Q: What does r²SCAN give for N_O (next to 1 Hf and 2 Nb) in VNb2HfO8 (Cmmm) (1 out of 16)?
A: The DOS within ~0.4 eV of EF is 0.210 states/eV per atom, the degree of spin polarisation around EF is 80.11 %, the total magnetization of the cell is 4.999 μ_B and the maximum local spin moment is 1.871 μ_B.

Task: estimate the GGA-PBEsol result for Co_Ni (next to 12 Ni) in Ni7Cr (Fm-3m) (1 out of 28).
Answer: DOS within ~0.4 eV of EF 1.518 states/eV per atom, degree of spin polarisation around EF -5.75 %, total magnetization of the cell 19.76 μ_B and maximum local spin moment 1.946 μ_B

Task: estimate the GGA-PBEsol result for neutral Pt_Zn (12-fold site) in Zn6Pt5 (Immm) (33-atom supercell).
Answer: DOS within ~0.4 eV of EF 0.295 states/eV per atom

Q: What does HSE give for Mg substituting for Hf in HfB2 (P-3m1) (1 in 18)?
A: The DOS within ~0.4 eV of EF is 0.061 states/eV per atom.

Task: estimate the r2SCAN-L result for In2Ca5 (C2/c).
Answer: DOS within ~0.4 eV of EF 0.643 states/eV per atom

Task: estimate the GGA-PBEsol result for GaAg8 (I4/mmm).
Answer: DOS within ~0.4 eV of EF 0.273 states/eV per atom

Task: estimate the GGA-PBEsol result for PdCsF6 (R-3m).
Answer: DOS within ~0.4 eV of EF 0.970 states/eV per atom

Task: estimate the HSEsol result for In_Ge (5-fold site) in CoLaGe3 (I4mm) (1 out of 15).
Answer: DOS within ~0.4 eV of EF 0.272 states/eV per atom

Task: estimate the HSE result for Sc_Zr in AgZr2S4 (I41/amd) (1 out of 8).
Answer: DOS within ~0.4 eV of EF 0.301 states/eV per atom

Q: What does DFT-LDA give for Zr2WMoS8 (Pmm2)?
A: The DOS within ~0.4 eV of EF is 0.585 states/eV per atom.

Q: What does MS1 give for Sn_Ir in A15 IrCr3 (12.5% Sn substitution)?
A: The DOS within ~0.4 eV of EF is 1.172 states/eV per atom.

Q: What does DFT-LDA give for Pb_Fe (4-fold site) in cubic ferrosoferric oxide (16.7% Pb substitution)?
A: The DOS within ~0.4 eV of EF is 0.658 states/eV per atom, the degree of spin polarisation around EF is -59.63 %, the total magnetization of the cell is 22.32 μ_B and the maximum local spin moment is 4.013 μ_B.

Task: estimate the HSE03 result for Ga_Al (next to 6 Ni) in AlCuNiZr (P-3m1) (1 out of 8).
Answer: DOS within ~0.4 eV of EF 0.439 states/eV per atom

Q: What does r2SCAN+rVV10 give for Al substituting for Sn in MoReSn2S8 (P-6m2) (25% Al)?
A: The DOS within ~0.4 eV of EF is 0.304 states/eV per atom.

Q: What does OFR2 give for Cl_C (next to 3 Al and 3 Zr) in Zr2Al4C5 (R-3m) (1 out of 20)?
A: The DOS within ~0.4 eV of EF is 0.137 states/eV per atom.

Task: estimate the rev-vdW-DF2 result for Sn4S4Te3Se (Pm).
Answer: DOS within ~0.4 eV of EF 0.254 states/eV per atom and ΔE_mix vs. Pmc21 SnSSe and Pmc21 SnSTe 8.532 meV atom⁻¹